Ga2NP (P-6m2); r²SCAN+D3(BJ); mass per unit volume 3.838 g/cm^3; avg. NN distance rNN 2.073 Å; a 3.591 Å; cell parameter along the c axis 7.145 Å; average Ga-site bond length (3 nearest neighbors) 2.073 Å
Sr2HfSnO6 (P4/m), under biaxial strain of +2% in the (001) plane, other dimensions fixed; MACE-MPA-0+D3(BJ) (machine-learned potential); strain energy Es 10.97 meV per atom; avg. in-plane stress (+ = tension) 6.181 GPa